First-principles data

With HSE06 on r²SCAN geometries, we obtain for an H on metal at an O vacancy holding one H (charge +1) in a-In–Ga–Zn–O with cation ratio In:Ga:Zn = 3:2:1 (remark: such values missed their lab check, which had only other elements; a learned potential made the glass; some sites include a lasting rearrangement of the glass) an average of abs(C_Q) for hydrogen-2 over the 6 sites where it is bound to 1 In and 1 Ga of 0.064 MHz.

Calculations on one impact of a neutral 25 eV Ar atom on hydroxylated monoclinic HfO2(-111), with 2.3 terminal OH, 2.3 bridging OH and 2.3 H2O per nm² (normal incidence, b(H) = 1.16 Å and b(O) = 1.18 Å, with H 0.2 Å above and O 0.3 Å below the top, Ts = 0 K, taken at maximum projectile force) with r²SCAN+rVV10 on r²SCAN geometries (remark: not checked against measurements; one trajectory, not a mean) yield an E_pot − E_pot(slab at rest, projectile at ∞) of 16.20 eV.

With DD-PBE0 on HSE06 geometries, we obtain for the W_Hf–V_O center in ordered Hf₀.₅Zr₀.₅O₂ (Pc) (polar orthorhombic phase, Hf and Zr in alternate (001) planes, charge 0, spin 1, on the O site with 2 Hf and 2 Zr at a mean 2.19 Å, about C1 symmetry, nucleus: Hf with 7 O at 2.05 to 2.25 Å, 3.49 Å from the atom with the most spin) (remark: hardly checked against measurements for such a metal; the isotropic part lacks core polarization) an isotropic component of the ¹⁷⁷Hf hyperfine tensor of 7.42 MHz and an axial part (A∥ − A_iso)/2 of the ¹⁷⁷Hf hyperfine tensor of 0.41 MHz.

Calculations on O at the Σ3 (112)[1-10] symmetric tilt grain boundary in fcc Al (interstitial, 1.28 solute atoms per nm²) with PBEsol + Landauer transport (remark: the same calculation in r2SCAN missed its lab check on pure metals' clean boundaries; may not be converged) yield a segregation-induced change in GB specific resistance of 0.070 fΩ m², a specific resistance of 0.366 fΩ m², an average electron reflection coefficient of 35.4 % and a Landauer conductance per unit area of 0.9656 ×10¹⁵ S/m².

Calculations on P_Si at the C core of the 90° Shockley partial dislocation in carborundum (F4̄3m) (Burgers vector 1/6⟨112⟩, line along ⟨110⟩, glide plane (111), core structure: glide set, with the double-period reconstruction, one defect per 12.3 Å of line) with HSE06 on r²SCAN geometries (remark: not checked against measurements) yield a ground-state charge of the core-segregated defect with EF at the middle of the band gap of 1 e and a thermodynamically stable defect charge state in bulk, midgap Fermi level of 1 e.

With r²SCAN ΔSCF on r²SCAN+rVV10 geometries, we obtain for a Cl atom (in Cl3Hf; bonded to Hf; one of 2 alike) of reacted HfCl4 (split into Cl3Hf (on O and W) and Cl (on W)) on W(110), with half a layer of O in threefold hollows (2×1) (coverage 0.88 per nm²) (remark: not checked against measurements; other products may be lower) a Cl 2p3/2 BE shift (after adding the work function of the surface without adsorbates, reference: Cl attached to Hf in HfCl₄ vapor) of -2.39 eV, a Cl 2p3/2 BE shift, initial-state part (adsorbate-free surface WF added, reference: Cl bonded to Hf in gas-phase HfCl₄) of -0.39 eV and an electronic relaxation part of the work-function-corrected chlorine 2p3/2 XPS shift vs. Cl attached to Hf in HfCl₄ vapour (Φ of the adsorbate-free surface added) of -2.00 eV.

With r²SCAN, we obtain for an O atom (bonded to 2 Ga and 1 Zn; 3.12 Å from the defect) at an O vacancy with one H 2.2 Å away (charge -1; as H on metal; the missing O was bonded to 1 Ga and 2 Zn; the metals nearest to the vacant site are Zn at 1.6 Å, Ga at 1.7 Å, Zn at 1.7 Å, Zn at 2.7 Å and Zn at 3.3 Å) in amorphous InGaZnO4 (remark: such values missed their lab check; a learned potential made the glass; it may ionize in a larger cell; metals trap two of the electrons, and in HSE06 such forms are almost never as stable as charge +1) a ¹⁷O quadrupolar coupling constant C_Q of 4.52 MHz and an electric field gradient asymmetry parameter of 0.55.

Calculations on the reaction O-Ga(NMe2)2* + H2O → O-Ga(NMe2)(OH)* + HNMe2 (co-reactant's ligand exchange; following O-H* + Ga(NMe2)3 → O-Ga(NMe2)2* + HNMe2; the grafted Ga is bonded to one O and one OH of the surface) on hydroxylated β-Ga2O3(010), with 5.8 terminal OH and 5.8 bridging OH per nm² (1.37 nm² cell) with ωB97M-V//r²SCAN+rVV10 (remark: r2SCAN+rVV10 missed its lab check on barriers; a higher saddle may lie on the way; other bonds change too; the path ends above the lowest product, and the step's own rise may be far lower; the saddle covers only a later part of the step) yield an energetic span δE, max(Ej − Ei) with state j after state i, desorption included of 0.83 eV.